{"compound": "Pt5Ti", "space_group": "Cmmm", "system": "(100) surface plane, 7.7 Å thick film", "method": "PET-MAD-S 1.6 (machine-learned potential)", "surface energy σ [J m⁻²]": 2.35}
{"compound": "Au3Ba2", "space_group": "R-3m", "system": "(11-20) surface plane, 11.9 Å thick film", "method": "PBEsol", "surface energy σ [J m⁻²]": 0.64}
{"compound": "AuBiPd2", "space_group": "Fm-3m", "system": "(110) surface plane, 7.0 Å thick film", "method": "HSE06", "remark": "doubtful: it includes the strain energy of another functional's geometry", "surface energy σ [J m⁻²]": 0.79}
{"compound": "NiSiSe", "space_group": "Pca21", "system": "(100) surface, 8.5 Å film", "method": "r²SCAN+rVV10", "surface energy σ [J m⁻²]": 1.04}
{"compound": "AgCuInMg", "space_group": "F-43m", "system": "(110) surface plane, 6.9 Å thick film", "method": "PET-OMat-S (machine-learned potential)", "remark": "doubtful: the cells may differ in a second way, such as a distortion that only some of them made, so their differences needn't come from the stated change", "surface energy σ [J m⁻²]": 0.69}
{"compound": "IrTaZn2", "space_group": "F-43m", "system": "(110) surface plane, 13.1 Å thick film", "method": "HISS", "remark": "doubtful: it includes the strain energy of another functional's geometry", "surface energy σ [J m⁻²]": 2.23}
{"compound": "Co4NiPd", "space_group": "Amm2", "system": "(010) surface plane, 6.4 Å thick film", "method": "HSE06", "remark": "doubtful: it includes the strain energy of another functional's geometry", "surface energy σ [J m⁻²]": 1.26}
{"compound": "O5Sr2Zn3", "space_group": "Immm", "system": "(010) surface plane, 8.4 Å thick film", "method": "rigid-ion Morse (force field)", "surface energy σ [J m⁻²]": 0.85}
{"compound": "CuGaGe", "space_group": "F-43m", "system": "(110) surface plane, 6.1 Å thick film", "method": "r²SCAN+SOC", "remark": "doubtful: it includes the strain energy of another functional's geometry", "surface energy σ [J m⁻²]": 0.91}
{"compound": "AsGa3In2Sb4", "space_group": "Imm2", "system": "(010) surface plane, 6.6 Å thick film", "method": "SevenNet-l3i5 (machine-learned potential)", "surface energy σ [J m⁻²]": 0.39}
{"compound": "NiPt2", "space_group": "I41/amd", "system": "(001) surface plane, 22.8 Å thick film", "method": "PBEsol", "surface energy σ [J m⁻²]": 2.56}
{"compound": "AuV", "space_group": "P21/m", "system": "(010) surface plane, 5.5 Å thick film", "method": "WC", "surface energy σ [J m⁻²]": 1.77}
{"compound": "Co2Cu3Al2", "space_group": "R3m", "system": "(11-20) surface, 5.2 Å film", "method": "PBEsol", "surface energy σ [J m⁻²]": 1.70}
{"compound": "Pd6ScSn2", "space_group": "P-62m", "system": "(10-10) surface plane, 12.9 Å thick film", "method": "SCAN+rVV10", "remark": "doubtful: it includes the strain energy of another functional's geometry", "surface energy σ [J m⁻²]": 1.44}
{"compound": "Al9NbTi2", "space_group": "Immm", "system": "(001) surface plane, 11.5 Å thick film", "method": "PET-MAD-S 1.6 (machine-learned potential)", "surface energy σ [J m⁻²]": 1.90}
{"compound": "LaNiPdSb2", "space_group": "P4/nmm", "system": "(100) surface plane, 9.1 Å thick film", "method": "HSE06", "remark": "doubtful: it includes the strain energy of another functional's geometry", "surface energy σ [J m⁻²]": 0.90}
{"compound": "Rb2CdO2", "space_group": "Pbcn", "system": "(001) surface, 12.6 Å film", "method": "r2SCAN", "surface energy σ [J m⁻²]": 0.42}
{"compound": "SnTiV", "space_group": "I4/mmm", "system": "(001) surface plane, 7.1 Å thick film", "method": "HSE06", "remark": "doubtful: it includes the strain energy of another functional's geometry", "surface energy σ [J m⁻²]": 0.93}
{"compound": "Ni5Rh4", "space_group": "I4/mmm", "system": "(100) surface plane, 15.5 Å thick film", "method": "r²SCAN+rVV10", "remark": "doubtful: it includes the strain energy of another functional's geometry", "surface energy σ [J m⁻²]": 2.88}
{"compound": "CaGa2Sn", "space_group": "Pnma", "system": "(100) surface, 10.7 Å film", "method": "PET-OMAD-S (machine-learned potential)", "surface energy σ [J m⁻²]": 0.64}
{"compound": "Mo8Nb", "space_group": "I4/mmm", "system": "(110) surface plane, 13.3 Å thick film", "method": "r²SCAN+D3(BJ)", "surface energy σ [J m⁻²]": 3.56}
{"compound": "As2B5PSb2", "space_group": "Imm2", "system": "(010) surface plane, 3.5 Å thick film", "method": "PET-OMat-S (machine-learned potential)", "surface energy σ [J m⁻²]": 0.89}
{"compound": "HgSSn", "space_group": "P21/m", "system": "(010) surface plane, 6.0 Å thick film", "method": "rMS-RPBEl", "remark": "doubtful: it includes the strain energy of another functional's geometry", "surface energy σ [J m⁻²]": 0.12}
{"compound": "Ag2CaF8Ge", "space_group": "Cmmm", "system": "(010) surface plane, 3.8 Å thick film", "method": "PET-MAD-S 1.6 (machine-learned potential)", "surface energy σ [J m⁻²]": 0.11}